Simulation summary

HSE06-D3(BJ)//r2SCAN+rVV10 gives the reaction BH3(g) + Cl* → BH2* + HCl(g) (exchange with a surface group; the two bonds swap partners) at a surface Ge atom next to Si on chlorine-covered Si(001) with a (2×1) reconstruction (2.36 nm² supercell) (remark: its k-points omit Γ, so the gap may be too wide) a theoretical initial band gap Eg of the thin slab with its surface states of 2.29 eV, a vacuum-referenced highest occupied level of the unreacted slab of -6.72 eV, an energy of the slab's lowest unoccupied state relative to the vacuum level before reaction of -4.43 eV, a theoretical HOMO–LUMO gap of the thin slab at the TS (including surface states) of 2.27 eV, a theoretical thin-slab band gap including surface states after the reaction and removal of any gaseous product of 2.29 eV and a position of the slab's highest filled level on the vacuum scale following the reaction and release of any volatile product of -6.63 eV.